Calculated properties

monoclinic ZnPbO2 (0 1 0) (P21/m, #11), 12.9 Å thick film / r2SCAN / ⟨dNN⟩ 1.980 Å / slab thickness d between the centres of the outermost atoms 10.20 Å / min. internuclear distance 1.797 Å
cubic GaAgK2F6 (Fm-3m, #225) / PBE / D_calc 3.756 g/cm³ / ⟨dNN⟩ 2.207 Å / cell length a 8.680 Å / mean nearest-neighbour (NN) distance of potassium for a coordination number of 12 3.078 Å
cubic MnNa6Cl8 (Fm-3m, #225) / r2SCAN / maximum local spin moment 4.474 Bohr magnetons
clinoenstatite-type magnesium metagermanate / PBEsol / E_form -2.25 eV atom⁻¹; vs lab value: MgGeO3 (phase not stated): formation enthalpy = -1208.3 kJ/mol (298 K)
hexagonal tantalum monosulfide (11-20) (P-6m2, #187), 6.5 Å thick film / BLYP / work function Φ 3.43 eV
monoclinic Zn5HgTe6 (0 1 0) (Cm, #8), 13.0 Å thick film / PBEsol+D3 / calculated smallest direct gap 1.472 eV
hexagonal tungsten mononitride (P63mc, #186) / r2SCAN / density of states within about 0.4 eV of the Fermi energy 0.653 states/eV per atom
alpha-platinum(IV) oxide (P-3m1, #164), isolated sheet, 4 layers thick / PBE+D3(BJ) / conduction band minimum below the vacuum level 5.50 eV
Cu2Co, (0001) surface slab, approx. thickness: 13 Å, orientation: {111} (parent cubic basis), substitution: Mg for outermost Cu / PBE / magnetic moment 0.51 μ_B/atom
InAlN2 (P3m1), Cd substituting for In (site 3 of 3), 16.7% Cd / PBE (remark: doubtful) / total spin moment ms of the cell 0.103 Bohr magnetons / maximum local spin moment 0.117 Bohr magnetons
monoclinic BiSb3Se2Te4 (Cm, #8) / PBE / min. internuclear distance 2.809 Å
HgCdTe2, (11-20) surface slab, approx. thickness: 7 Å, orientation: {110} (parent cubic basis), substitution: Se for outermost Te / PBEsol / calculated Eg 0.77 eV